Calculated properties

LAK on r2SCAN geometries gives an O atom (bonded to 1 In and 2 Ga; 3.79 Å from the defect) at an O vacancy (charge 0; the missing O was bonded to 3 In and 1 Ga; nearest metals Ga at 1.8 Å, In at 2.0 Å, In at 2.3 Å, In at 2.6 Å and Ga at 3.6 Å) in amorphous InGaZnO4 (remark: such values missed their lab check; a learned potential made the glass; it may ionize in a larger cell) a ¹⁷O C_Q of 5.05 MHz. r2SCAN meta-GGA gives As on Si's site next to interstitial O in alpha-quartz SiO2 [P3221] (charge -1, C1 symmetry, atom: the defect's O, with 1 Si and 1 As as neighbours) a largest eigenvalue of the on-site force-constant matrix (all other atoms held fixed) of 30.8 eV/Å², a second-largest eigenvalue of the single-atom Hessian (all other atoms frozen) of 28.7 eV/Å² and a lowest eigenvalue of the single-atom Hessian (all other atoms frozen) of 5.23 eV/Å². r2SCAN meta-GGA gives the Ni vacancy on Al/Ni-terminated D513 Ni2Al3(11-20) (ideal cut) (remark: not checked against measurements; this ideal face wouldn't be stable in equilibrium) an effective formation energy, measured from the perfectly stoichiometric bulk crystal at 300 °C of 0.25 eV. rev-vdW-DF2//r2SCAN+rVV10 predicts that the reaction SiH3CH3(g) → SiH2CH3* + H* (dissociative adsorption) at the two atoms of one dimer (bare Si and bare Si) on clean Si(001)-2x1 with its in-plane lattice constant changed by −1.5% (2.29 nm² cell) (remark: not checked against measurements) has an adsorption energy before reaction (negative if bound) of -0.52 eV and an energy of reaction, from isolated reactants to product of -2.10 eV. r2SCAN meta-GGA predicts that the 84 O atoms in amorphous In-Zn oxide (In:Zn = 1:2) (defect-free, quenched sample 1) (remark: such values missed their lab check; a learned potential made the glass) has an all-site mean magnitude of C_Q (e²qQ/h) for ¹⁷O of 2.50 MHz, an average absolute ¹⁷O NQCC (C_Q) across the 9 sites bonded to 3 metal cations of 3.95 MHz, an average absolute ¹⁷O NQCC (C_Q) across the 72 sites bonded to 4 metal cations of 2.32 MHz and an average absolute ¹⁷O NQCC (C_Q) across the 3 sites bonded to 5 metal cations of 2.52 MHz. r2SCAN+rVV10//rev-vdW-DF2 predicts that the reaction CH3* + O* → CH2* + OH* on Mo(111) (remark: not checked against measurements) has a ΔE of reaction with adsorbates at infinite separation of 0.56 eV. TASK on r2SCAN geometries predicts that sulfur-doped GaAs (F-43m) with a dopant concentration of 8.1×10²⁰ atoms/cm³ (3.7% of the arsenic replaced) (periodic array of neutral dopants, at the undoped r2SCAN lattice, no spin-orbit coupling) (remark: the same calculation in HSE06 missed its lab check; the sampled k-points may miss some valleys) has an optical effective mass of electrons m*_opt of 0.239 m_e and an ωp (unscreened) of 2.17 eV. r2SCAN-D4//ωB97X-D3(BJ) predicts that the gas-phase dissociative ionization e⁻ + GeMe3(OCH2CF3) → GeMe2(OCH2CF3) + CH3⁺ + 2 e⁻ (remark: not checked against measurements) has an Eth (thermochemical, 0 K) of 13.29 eV.